Task: estimate the DFT-r2SCAN result for a Ga atom (bonded to 4 O; to 5 O without the defect; 2.03 Å from the defect) at an O vacancy (charge 0; the missing O was bonded to 3 In and 1 Ga; nearest metals In at 2.0 Å, Ga at 2.0 Å, In at 2.2 Å, In at 2.5 Å and Zn at 3.5 Å) in amorphous InGaZnO4 of low density (4.75 g/cm³) (remark: not checked against measurements; a learned potential made the glass; with the core hole its sign may differ).
Answer: Ga 1s binding energy shift without final-state effects, relative to the Ga average in the defect-free film -0.15 eV and initial-state Ga 1s core-level binding energy shift relative to the same atom in the defect-free structure -0.17 eV